First-principles data

[MACE-MPA-0 (machine-learned potential)] tetragonal Ga2SbBi [I-42d]: volume = 31.2 Å³ per atom
[DFT (PBEsol)] monoclinic CrWCo10 [Cm] (remark: doubtful: it relaxed to a cell whose proportions differ from the given one's by over 8%): volume = 10.7 Å³ per atom
[DFT (PBEsol)] Ge2SiN4 [R3m]: volume = 9.4 Å³ per atom
[r²SCAN+SOC] tetragonal NbMo3Al4 [I4mm]: volume = 15.7 Å³ per atom
[DFT (PBEsol)] tetragonal V2PtSi2 [P4/mbm]: volume = 13.2 Å³ per atom
[DFT (PBEsol)] trigonal In2Se [P-3m1]: volume = 26.0 Å³ per atom
[DFT (PBEsol)] CaCu2AsSb [P3m1]: volume = 20.5 Å³ per atom
[SevenNet-l3i5 (machine-learned potential)] cubic TaCoNiAl [F-43m]: volume = 13.2 Å³ per atom
[DFT (PBEsol)] Pd2Cu2Ag3 [Cm]: volume = 14.6 Å³ per atom
[DFT (PBEsol)] cubic MgYAuCu [F-43m]: volume = 18.9 Å³ per atom
[EAM (force field)] tetragonal Fe5Pt2Pd2Ni [P4mm]: volume = 12.7 Å³ per atom
[HSE06+D3] monoclinic HfSn3S5Se3 [Pm]: volume = 24.6 Å³ per atom
[MACE-MPA-0 (machine-learned potential)] orthorhombic WSi3C4 [Fmm2]: volume = 11.4 Å³ per atom
[PET-MAD-S 1.6 (machine-learned potential)] cubic Ta6SnAu [Pm-3]: volume = 18.0 Å³ per atom
[DFT-LDA] orthorhombic Ti5W [Cmmm]: volume = 15.8 Å³ per atom
[HSE06 hybrid DFT] monoclinic Cd3Zn2Te5 [Cm]: volume = 32.7 Å³ per atom
[DFT (PBEsol)] tetragonal Ti3Pt4Bi4 [I-42m]: volume = 22.5 Å³ per atom
[DFT (PBEsol)] CuBSSe [Cc]: volume = 15.1 Å³ per atom
[DFT (PBEsol)] CoPtNiAl [R3m]: volume = 12.6 Å³ per atom
[HSE06 hybrid DFT] CsK2Au3C6 [C2/m]: volume = 26.7 Å³ per atom
[DFT (PBEsol)] tetragonal BaZrIr [P4/nmm]: volume = 26.9 Å³ per atom
[r²SCAN+SOC] orthorhombic HfTi4W [Cmmm]: volume = 17.9 Å³ per atom
[r2SCAN meta-GGA] monoclinic HfZr5C4 [C2/m]: volume = 15.5 Å³ per atom
[MACE-MPA-0 (machine-learned potential)] tetragonal MnPtPdNi5 [P4/mmm]: volume = 12.4 Å³ per atom